{"formula": "BaLaAgS3", "sg": "Cmcm", "xc": "r²SCAN+rVV10", "remark": "without LO-TO splitting", "highest zone-center phonon [cm-1]": 275}